DFT results

Crystal	Symmetry	System	Theory	Remark	Result
(101) surface of α-cristobalite SiO2 with a single-silanol density of 4.9 nm⁻²	-	Cl atom (in Cl3HfMgO; bonded to Hf; accepting an H bond from O; one of 2 alike) of the adsorbed product of the step Mg-O-H* + HfCl4 → Mg-O-HfCl3* + HCl (earlier: MgCp2 binds at O-H and loses Cp as CpH, then H2O replaces the grafted group's Cp with OH, releasing CpH), at a coverage of 0.61/nm²	r²SCAN ΔSCF on r²SCAN+rVV10 geometries	not checked against measurements; the product may have lower forms	ΔE_B(Cl 2p3/2) relative to Hf-bonded Cl in HfCl4 gas -1.01 eV; Cl 2p3/2 XPS shift due to initial-state effects, relative to Hf-bound Cl in HfCl4 vapor -0.45 eV; screening contribution to the Cl 2p3/2 binding energy shift with respect to Cl bound to Hf in gaseous HfCl4 -0.56 eV
Si(100)-(2×1), with one OH and one H on each dimer, and every OH on the same side of the row	-	reaction O-H* + MoO2Cl2 → O-MoO2Cl* + HCl (first ligand exchange), 1.18 nm² cell	r²SCAN+rVV10	this method missed its lab check on barriers	surface reaction barrier from the adsorbed reactant, E_act 0.70 eV; E_TS relative to separated reactants -0.24 eV; reverse activation barrier measured from the adsorbed final state 0.11 eV; overall kinetic barrier for reaction and desorption (largest cumulative climb between any state and a later one) 0.74 eV
B-doped wurtzite Al0.75Sc0.25N with B on 8.33% of cation sites	-	(0001)-oriented film at -2% biaxial strain, single Al32Sc12B4N48 special quasirandom structure, lowest unconstrained polarization-switching path found for 48 formula units	r²SCAN+rVV10	-	volume per cation site at the transition state 21.74 Å³; axial ratio c/a at the transition state 1.619; calculated band gap E_g (at the transition state) 3.32 eV
germanium	Fd-3m	substitutional Ga on the Ge site at the (111) intrinsic stacking fault, net charge -1, measured from its energy on the bulk site	HSE06 on r²SCAN geometries (VASP)	not checked against measurements	E_site at d = 0.4 Å from the fault center (hexagonal layer) 0.016 eV; E_site at d = 2.9 Å from the fault center (hexagonal layer) 0.003 eV
gas-phase dissociative ionization e⁻ + HfCpF2 → HfCpF + F⁺ + 2 e⁻	-	-	PBE0-D3(BJ)//ωB97X-D3(BJ)	not checked against measurements	0 K thermochemical threshold energy 24.11 eV
wurtzite CoO(0001) with 5.7 bridging OH per nm² (a model of cobalt's native oxide) versus methylated amorphous SiO2 (a model of SiOCH), with 2.8 Si-CH3 and 1.4 OH per nm²	-	initial uptake of bis(ethylcyclopentadienyl)ruthenium with no inhibitor, under 10 Pa of precursor	transition-state theory on rev-vdW-DF2//r²SCAN+rVV10 (no better than guessing on published processes)	this method missed its lab check on sticking probabilities; first steps on ideal surfaces, not a film's selectivity; one patch of a glass that a learned potential made; the slab may have a lower form; this approach missed its lab check on selectivity; this method nearly closes the oxide's gap; uptake on SiOCH may be too high; uptake on oxidised Co may be too high	base-10 logarithm of the oxidized-Co-to-SiOCH uptake rate ratio at 250 °C 12.7; base-10 logarithm of the oxidized-Co-to-SiOCH uptake rate ratio at 350 °C 10.3
gas-phase reaction SiMe2Cl2 + NH3 → SiMe2Cl(NH2) + HCl	-	-	ωB97M(2)//PBE0-D3(BJ)	not checked against measurements; the barrier from the reactants' complex may be much higher	enthalpy of activation, ΔH‡, at T = 298 K for a single step, with separated reactants as the zero of enthalpy 44.7 kJ/mol
gas-phase reaction WF2(OH)4 → WF2(OH)3 + OH	-	-	CCSD(T)//PBE0-D3(BJ)	not checked against measurements	bond dissociation enthalpy, ΔH_298 352.4 kJ/mol